DFT results

AlH3(N(CH3)3) adsorbed on Al-terminated θ-CuAl2(001) precovered with 2.2 dmap per nm² (1.83 nm² cell, dmap: 1-dimethylamino-2-propoxide) was studied in rev-vdW-DF2 (remark: this method missed its lab check on clean surfaces; the surface itself rearranges), where its adsorption energy (negative if bound) equals -0.98 eV.
Within a collision-limit estimate on ωB97M(2)//PBE0-D3(BJ) with Lindemann falloff, the gas-phase reaction Al(CH3)Cl2 → Al(CH3)Cl + Cl (remark: not checked against measurements) is found to have a log10 of an upper bound on the rate constant in s⁻¹ (300 °C, in 100 Pa of N2) of -28.0.
The reaction Hacac → acac* + H* (by O-H scission, opening one of the surface's Si-O bonds; Hacac = acetylacetone (enol)) on methylated a-SiO₂ representing SiOCH, with surface densities of 2.8 nm⁻² for Si-CH₃ and 1.4 nm⁻² for OH (1.45 nm² cell, gas at 10 Pa) was studied in transition-state theory on optB88-vdW//r²SCAN+rVV10 (remark: r2SCAN+rVV10 missed its lab check on sticking probabilities; a lower path may exist; one patch of a glass that a learned potential made; the slab may have a lower form; with estimated vibrations), where its log10 of the rate constant of the reaction from the adsorbed state in s⁻¹ (250 °C) equals -4.7.
Within HSE06 (partly with r²SCAN force constants) + T-matrix and Boltzmann transport, a P-on-O substitution (P_O) in monoclinic gallia (threefold (two tetrahedral Ga neighbors) O site, charge +1, P relaxed off the site, no free-carrier scattering, 1e20 defects/cm³, axes b < c < a) (remark: the same calculation in r2SCAN missed its lab check on dopants that give free carriers; the defect's scattering is probably a little low) is found to have a lattice thermal conductivity at 300 K (along a) of 10.3 W/(m K), a lattice thermal conductivity at 300 K (along b) of 15.6 W/(m K) and a lattice thermal conductivity at 300 K (perpendicular to a and b) of 13.9 W/(m K).